First-principles data

PBEsol run on (001) tetragonal GeO2 surface, slab thickness = 8.7 Å finished: electron affinity (EA) = 6.38 eV